Computed values

Task: estimate the HISS result for the (110) surface of Fe3Pt2Ni (space group P4/mmm) (3.7 Å film).
Answer: density of states within about 0.2 eV of the Fermi level 0.230 states/eV per atom and largest spin moment on one atom 3.502 μB

Q: What does PBEsol+D3(BJ) give for an ordered Ba0.5Sr0.5Au2(11-20) slab (space group P6/mmm) (9.5 Å thick film)?
A: The density of states within about 0.2 eV of the Fermi level is 0.376 states/eV per atom.

Task: estimate the r2SCAN+D3(BJ)-ATM result for an Al3V2(001) slab (space group P4_132) (8.3 Å thick film).
Answer: density of states within about 0.2 eV of the Fermi level 0.816 states/eV per atom

Task: estimate the PBEsol result for a (100) thin film of BaPt4Si4 (roughly 13 angstroms thick, using the ordered phase's crystallographic axes, outermost platinum atoms replaced by copper).
Answer: density of states within about 0.2 eV of the Fermi level 0.285 states/eV per atom

Task: estimate the HSEsol result for a La2SbSe(11-20) slab (space group R-3m) (6.6 Å thick film).
Answer: density of states within about 0.2 eV of the Fermi level 0.332 states/eV per atom

Q: What does r2SCAN give for a (10-10) slab of diiron silicide (Fe2Si) (space group P-62m) (22.2 Å thick film)?
A: The density of states within about 0.2 eV of the Fermi level is 0.455 states/eV per atom, the spin polarisation near the Fermi level is -52.96 % and the largest spin moment on one atom is 2.760 μB.

Q: What does r2SCAN+rVV10 give for the (11-20) surface of Ru5Ni3 (space group P-6m2) (6.6 Å film)?
A: The density of states within about 0.2 eV of the Fermi level is 1.549 states/eV per atom.

Task: estimate the r2SCAN result for AuCu2S4Si (space group I-42m).
Answer: density of states within about 0.2 eV of the Fermi level 0.663 states/eV per atom

Q: What does r2SCAN give for Ta2W5 (space group R-3m)?
A: The density of states within about 0.2 eV of the Fermi level is 0.360 states/eV per atom.

Task: estimate the HSE06 result for a Fe3LaTa2(110) slab (space group P4/mmm) (6.4 Å thick film).
Answer: density of states within about 0.2 eV of the Fermi level 0.490 states/eV per atom, spin polarisation near the Fermi level 16.10 % and largest spin moment on one atom 2.961 μB

Task: estimate the r2SCAN result for the (110) surface of MnCo5 (space group P4/mmm) (10.3 Å film) (remark: doubtful).
Answer: density of states within about 0.2 eV of the Fermi level 0.731 states/eV per atom

Task: estimate the PBEsol result for a (0001) film of Ta2WCo9 (about 12 Å thick ({111} on the underlying cubic axes)) (remark: doubtful: the average over energy may be far from the value at the Fermi level itself, and can even change the other way).
Answer: density of states within about 0.2 eV of the Fermi level 1.257 states/eV per atom